Calculated properties

* Sc3Ga2Al3P8 (space group Cmm2), -0.8% biaxial strain in the (001) plane: PBEsol volume 22.0 Å³/atom
* Sc2GeO5 (space group C2/c), +2% uniaxial strain along [010]: PBEsol energy relative to the unstrained cell 2.751 meV/atom, uniaxial stress, positive in tension 3.518 GPa
* Ga7As4Sb3 (space group R3): r2SCAN bulk modulus 63 GPa
* Mo4Au3O12 (space group Im-3): PBEsol volume 11.7 Å³/atom
* isoferroplatinum (FePt3): SCAN+rVV10 (remark: not the ground state) density of states within about 0.2 eV of the Fermi level 0.806 states/eV per atom, mean Fermi velocity 4.264 10⁵ m/s, spin polarisation near the Fermi level -19.90 %, largest spin moment on one atom 3.508 μB [measured: ordered moment = 3.3 μB (Cu3Au type, for Fe, 0 K, saturation moment)]
* Ba2Mg4Si3GeO14 (space group Pm): MACE-MPA-0 (machine-learned potential) lowest optical phonon at the zone centre (negative if imaginary) 61.77 cm⁻¹
* CuNb13O33 (space group C2/m), +4.5% biaxial strain in the (100) plane: r2SCAN energy relative to the unstrained cell 46.66 meV/atom, mean in-plane stress, positive in tension 10.64 GPa
* HgZn4S2Te3 (space group R3m), +0.5% biaxial strain in the (0001) plane: PBEsol volume 25.7 Å³/atom